AgAu2InSn2 (#115) by r2SCAN meta-GGA → theoretical Eg 0.00 eV
table salt (#160), -1.5% biaxial strain in the (11-20) plane by DFT (PBEsol) → mh* (harmonic average over directions) 2.062 m0, E_strain 0.586 meV atom⁻¹, average in-plane stress (tensile positive) -0.129 GPa
W2MoSi2 (P4/mbm) by HSE06 hybrid DFT → ΔEf -0.05 eV atom⁻¹
Ca2SOCl2 (#5) by r2SCAN+D3(BJ) → volume per atom 22.3 Å³/atom
Pb2BiInS5 (#36) by r2SCAN meta-GGA (remark: doubtful) → effective mass of electrons 0.36 m0
SeOCl2 (#11), at 1.5 GPa by HSEsol → strong optical absorption onset E_onset at 10 μm⁻¹ 4.311 eV, optical reflectivity at a wavelength of 589 nm 13.21 %, refractive index at 589 nm 2.142, imaginary refractive index (589 nm) 0.000, refractive index at 193 nm 1.477, imaginary refractive index (193 nm) 1.181
K2PbTa2O7 (I4/mmm) by DFT (PBEsol) → volume per atom 14.4 Å³/atom
NiCu4 (I4/mmm) by PET-OMat-S (machine-learned potential) → ΔEf 0.01 eV atom⁻¹
Cd2Hg3S3Se2 (#44) by evGW@r2SCAN → theoretical Eg^dir 0.465 eV
Nb2AlW12 (#87) by r2SCAN meta-GGA → theoretical Eg 0.00 eV
ScB4N5 (Imm2) by DFT (PBEsol) → imaginary refractive index (193 nm) 1.443
hexagonal perovskite barium nickel trioxide, +2% biaxial strain in the (11-20) plane, other dimensions held by HSE06 hybrid DFT → mean nearest-neighbour distance 2.062 Å, shortest bond length from Ni to its first coordination sphere 1.870 Å, maximum first-shell Ni–neighbour separation r_max 1.870 Å
Zr2SOH2Br2 (#6), +2.4% shear strain between [100] and [010] by DD-r2SCANH → theoretical Eg 3.63 eV
Ti3IrN (#221) by PET-OMat-S (machine-learned potential) (remark: without LO-TO splitting) → highest-frequency Γ mode without LO–TO splitting 643 cm-1
cubic perovskite strontium metasilicate by SevenNet-l3i5+D3(BJ) (machine-learned potential) → ΔEf -2.85 eV atom⁻¹ [experimental value: SrSiO3 (C2/c): formation enthalpy -1633.9 kJ/mol (298 K)]
CdI2-type hafnium(IV) selenide, +3% uniaxial strain along [0001], other dimensions held by GLLB-SC → effective mass of electrons 0.50 m0
carbon ditelluride (#92), at 2 GPa by HSE06 hybrid DFT → theoretical Eg^dir 0.954 eV
21R-SiC (R3m) by GFN1-xTB (tight binding) → mh* (harmonic average over directions) 0.885 m0 [experimental value: SiC (α, hexagonal, P63mc): hole mass 1 m_e]
Ag3In2 (Fddd) by r2SCAN meta-GGA (remark: doubtful: the k-mesh, or the interpolation on it, may be too coarse) → electronic DOS in a window of about ±0.2 eV centered on the Fermi energy 0.286 states/eV per atom
MnIn2S2Se2 (C2), spins 120° spiral by LDA+U → largest on-site spin moment 4.211 μ_B, energy difference ΔE with respect to the FM-initialised solution -4.096 meV per Mn atom
Pb7SnSe8 (Fm-3m), -1% biaxial strain in the (001) plane by GFN1-xTB (tight binding) → volume per atom 24.9 Å³/atom
Tl2Cu2ZrSe4 (#12) by DFT (PBEsol) → volume per atom 22.5 Å³/atom
TiAlB4 (#191), +1.5% biaxial strain in the (11-20) plane by r2SCAN meta-GGA → volume per atom 8.7 Å³/atom
Fe2InSi (#123) by WC → net spin moment 0.37 Bohr magnetons per atom